Task: estimate the MACE-MPA-0 (machine-learned potential) result for Ge$_{3}$Si$_{2}$C$_{3}$ (space group Fmm2, #42).
Answer: lowest optical-branch frequency at the BZ center (negative for an imaginary mode) 154.4 1/cm

Q: What does LDA give for hcp Co (under +1.5% shear between [1$\bar{1}$00] and [0001])?
A: The lowest optical-branch frequency at the BZ center (negative for an imaginary mode) is 165.7 1/cm.

Task: estimate the r2SCAN result for RbKNaSb (space group P6$_{3}$mc, #186).
Answer: lowest optical-branch frequency at the BZ center (negative for an imaginary mode) 36.52 1/cm

Q: What does PBEsol give for Mg$_{4}$HfAg (space group P4/mmm, #123)?
A: The lowest optical-branch frequency at the BZ center (negative for an imaginary mode) is 60.49 1/cm.